DFT results

NiAuSn$_4$ intermetallic (space group No. 123)
functional: SCAN
calculated band gap: 0.00 eV

rocksalt zirconium mononitride, +1.6% equibiaxial strain in (110), other strain components zero
functional: DFT (PBEsol)
calculated band gap: 0.00 eV
measured: unstrained ZrN (NaCl type, Fm-3m): band gap = 0 eV (a metal, no gap)